{"formula": "rutile O2Sn", "sg": "P4_2/mnm", "case": "-1.2% biaxial strain in the (110) plane", "xc": "r2SCAN+D3(BJ)", "lowest zone-center optical phonon frequency (negative if imaginary) [cm⁻¹]": 93.24}
{"formula": "LaIr3", "sg": "R-3m", "case": "-0.8% biaxial strain in the (0001) plane", "xc": "PET-MAD-S 1.6 (machine-learned potential)", "cell volume per atom [Å3/atom]": 18.5}
{"formula": "cuprokalininite (Cr2CuS4)", "case": "started as Fd-3m", "xc": "MS2", "electronic density of states near the Fermi level (within about 0.4 eV) [states/eV per atom]": 0.367, "near-E_F spin polarization [%]": 62.42, "largest local spin magnetic moment μ_spin [μB]": 2.819, "ΔE relative to I41/amd [meV/atom]": 0.000}
{"formula": "CuAl2B6 (copper aluminum boride)", "sg": "R-3m", "xc": "GGA-PBEsol", "formation enthalpy [eV atom⁻¹]": 0.03}
{"formula": "VMnZn intermetallic", "sg": "Ama2", "xc": "RPBE", "cell volume per atom [Å3/atom]": 13.4}
{"formula": "CN5Ti6", "sg": "P2/m", "xc": "r²SCAN", "lattice constant a [Å]": 5.213, "b [Å]": 3.009, "c lattice constant [Å]": 7.365, "D_calc [g/cm^3]": 5.307, "average nearest-neighbor distance [Å]": 2.116, "conventional unit-cell parameter β [°]": 90.03}
{"formula": "Ga3InSb4 (gallium indium antimonide)", "sg": "P-43m", "xc": "PET-OMAD-S (machine-learned potential)", "K_0 [GPa]": 48}
{"formula": "BaFe2ZrO6", "sg": "R3", "xc": "SCAN", "calculated band gap E_g [eV]": 1.62}
{"formula": "cubic K3Sb", "case": "at 1.5 GPa", "xc": "GGA-PBEsol", "remark": "without LO-TO splitting", "highest Γ-point phonon frequency [cm⁻¹]": 130}
{"formula": "AlTaO4", "sg": "Cmmm", "xc": "SevenNet-0 (machine-learned potential)", "formation enthalpy [eV atom⁻¹]": -2.91}
{"formula": "F3Mg2PSn", "sg": "P4/mmm", "xc": "DFT-LDA", "D_calc [g/cm^3]": 3.593, "average nearest-neighbor distance [Å]": 2.383, "lattice constant a [Å]": 4.765, "c lattice constant [Å]": 5.196, "mean bond length between the F site and its 4 nearest neighbours [Å]": 2.454}
{"formula": "AsIn3P2", "sg": "Imm2", "xc": "GFN1-xTB (tight binding)", "elastic-constant Debye temperature T_D [K]": 227.6}
{"formula": "TaWS4 (tantalum tungsten sulfide)", "sg": "P-6m2", "case": "+1.6% uniaxial strain along [11-20], other dimensions held", "xc": "PBE+D3(BJ)", "average nearest-neighbor distance [Å]": 2.436, "shortest W–X distance (X in the first shell) [Å]": 2.421, "first-shell W bond distance (max.) [Å]": 2.432}
{"formula": "In4P3Sb", "sg": "P-43m", "case": "+0.8% biaxial strain in the (001) plane", "xc": "DFT-LDA", "lowest zone-center optical phonon frequency (negative if imaginary) [cm⁻¹]": 53.46}
{"formula": "HfSeTe", "case": "sheet", "xc": "DFT-LDA", "work function [eV]": 5.04}
{"formula": "Al2SSe", "sg": "R3m", "xc": "r2SCAN+D3(BJ)", "hole conductivity effective mass (directional harmonic mean) [m_0]": 0.601}
{"formula": "MgHg4SSe4", "sg": "Imm2", "xc": "PET-MAD-S 1.6+D3(BJ) (machine-learned potential)", "remark": "without LO-TO splitting", "highest Γ-point phonon frequency [cm⁻¹]": 343}
{"formula": "3R-MoSSe", "case": "+1% biaxial strain in the (0001) plane", "xc": "PBE+D3(BJ)", "strain component in the direction normal to (0001) [%]": -0.572}
{"formula": "CrSi2 (chromium silicide)", "sg": "P6_422", "case": "+1.2% uniaxial strain along [0001]", "experiment": "unstrained CrSi2 (P6222): smallest direct gap 0.67 eV (optical absorption)", "xc": "HSE", "calculated E_g^dir [eV]": 1.655}
{"formula": "Co2Ag", "sg": "I4/mcm", "xc": "PET-OMat-S (machine-learned potential)", "cell volume per atom [Å3/atom]": 14.6}
{"formula": "GeN8Si4Sn", "sg": "Pm", "xc": "GFN1-xTB (tight binding)", "longitudinal sound velocity v_l (polycrystalline) [km s⁻¹]": 7.383, "aggregate shear-wave velocity V_S [km s⁻¹]": 4.016, "elastic-constant Debye temperature T_D [K]": 584.9}
{"formula": "NbPtSe2Te2", "sg": "P2/m", "xc": "DFT-LDA", "electronic density of states near the Fermi level (within about 0.2 eV) [states/eV per atom]": 0.733}
{"formula": "O3PbTe", "sg": "P2_1/m", "case": "+2% uniaxial strain along [010]", "xc": "r²SCAN", "hole conductivity effective mass (directional harmonic mean) [m_0]": 2.660, "strain energy E_s [meV/atom]": 1.279, "axial stress under uniaxial loading (tensile positive) [GPa]": 1.270}
{"formula": "Hf2Ti3N5 (hafnium titanium nitride)", "sg": "R-3m", "case": "-1% biaxial strain in the (0001) plane", "xc": "GGA-PBE", "electronic density of states near the Fermi level (within about 0.2 eV) [states/eV per atom]": 0.414, "strain energy E_s [meV/atom]": 3.288, "average in-plane stress (σ_xx + σ_yy)/2 (tensile > 0) [GPa]": -4.971}